Calculations on a Zn atom (neighbours O at 1.87, 1.98, 1.99 and 2.22 Å; nearest metal Zn at 2.72 Å; 3.55 Å from the defect) at interstitial H (charge +1; as a hydroxyl; nearest metals Zn at 2.4 Å, Zn at 2.5 Å, Zn at 2.6 Å, Zn at 3.2 Å and Zn at 3.2 Å) in non-crystalline Ga-Zn oxide of metal composition Ga:Zn = 1:2 with r2SCAN ΔSCF (remark: not checked against measurements; a learned potential made the glass; without the cell's charged background, about 0.2 eV higher per unit of positive charge) yield a ΔE_B(Zn 2p) with respect to the pristine-film Zn average of 0.60 eV. With r2SCAN ΔSCF, we obtain for a Zn atom (neighbours O at 1.89, 1.89, 1.97 and 2.09 Å; nearest metal Zn at 2.74 Å) in amorphous indium gallium zinc oxide with an atomic ratio of In:Ga:Zn = 1:4:1 (pristine, quenched model 8) (remark: not checked against measurements; a learned potential made the glass) a ΔE_B(Zn 2p) with respect to the pristine-film Zn average of -0.25 eV. Calculations on a Zn atom (bonded to 5 O at 1.99 to 2.19 Å; 1.2 Å from the defect's centre; 0.9 Å into the amorphous InGa3Zn2O8 from the interface) at a Ga vacancy with added H (charge 0; 1.5 Å into the amorphous InGa3Zn2O8 from the interface) in a stack of amorphous InGa3Zn2O8 capped with amorphous Al2O3 with HSE06 ΔSCF (remark: atoms' shifts narrowly missed their lab check; one small model of the interface; includes a wider rearrangement of the stack; atoms move off their sites) yield a Zn 2p BE shift vs. the same atom without the defect of -0.24 eV. With LAK ΔSCF on r2SCAN geometries, we obtain for a Zn atom (with a share of the trapped electrons; neighbours O at 1.98, 2.01 and 2.08 Å; nearest metal In at 2.68 Å; 1.86 Å from the defect) at an O vacancy holding one H (charge -1; as H on metal; the missing O was bonded to 1 In and 3 Zn; nearest metals Zn at 1.9 Å, Zn at 2.0 Å, Zn at 2.1 Å, In at 2.2 Å and Zn at 3.1 Å) in non-crystalline In-Zn oxide of metal composition In:Zn = 1:3 (remark: not checked against measurements; a learned potential made the glass; it may ionize in a larger cell; metals trap two of the electrons, and in HSE06 such forms are almost never as stable as charge +1; without the cell's charged background, about 0.2 eV higher per unit of positive charge) a ΔE_B(Zn 2p) with respect to the pristine-film Zn average of -0.27 eV. Calculations on a Zn atom (with a share of the trapped electrons; neighbours O at 1.98, 2.00 and 2.01 Å; nearest metal In at 2.58 Å; 1.82 Å from the defect) at an O vacancy (charge 0; the missing O was bonded to 2 In and 2 Zn; nearest metals In at 1.8 Å, Zn at 1.8 Å, Zn at 2.5 Å, In at 2.7 Å and Zn at 3.1 Å) in non-crystalline In-Zn oxide of metal composition In:Zn = 1:2 with HSE06 ΔSCF on r2SCAN geometries (remark: not checked against measurements; a learned potential made the glass) yield a ΔE_B(Zn 2p) with respect to the pristine-film Zn average of 0.09 eV. With PBEsol ΔSCF on r2SCAN geometries, we obtain for Cl on S's site next to a vacancy of Zn in zinc-blende ZnS [F-43m] (charge -1, atom: Zn with 3 S at 2.30 to 2.32 Å and 1 Cl at 2.44 Å, 2.4 Å from the defect) (remark: such values missed their lab check, which had only other elements) a Zn 2p core-level shift (CLS) referenced to the ideal bulk crystal of 0.00 eV. Calculations on a Zn atom (with a share of the trapped electrons; neighbours O at 1.90, 2.10 and 2.14 Å; nearest metal Zn at 2.44 Å; 2.01 Å from the defect) at an O vacancy (charge 0; the missing O was bonded to 1 In and 3 Zn; nearest metals Zn at 1.5 Å, Zn at 2.0 Å, Zn at 2.4 Å, In at 2.5 Å and Zn at 3.1 Å) in non-crystalline In-Zn oxide of metal composition In:Zn = 1:5 with HSE06 ΔSCF on r2SCAN geometries (remark: not checked against measurements; a learned potential made the glass) yield a ΔE_B(Zn 2p) with respect to the pristine-film Zn average of -0.08 eV. Calculations on a Zn atom (with a share of the trapped electrons; neighbours O at 1.94, 1.96 and 2.13 Å; nearest metal Zn at 2.53 Å; 1.61 Å from the defect) at an O vacancy (charge 0; the missing O was bonded to 1 In and 2 Zn; nearest metals Zn at 1.6 Å, Zn at 1.7 Å, In at 1.8 Å, Zn at 2.8 Å and In at 3.0 Å) in amorphous indium gallium zinc oxide with an atomic ratio of In:Ga:Zn = 1:1:4 with LAK ΔSCF on r2SCAN geometries (remark: not checked against measurements; a learned potential made the glass) yield a ΔE_B(Zn 2p) with respect to the pristine-film Zn average of 0.17 eV.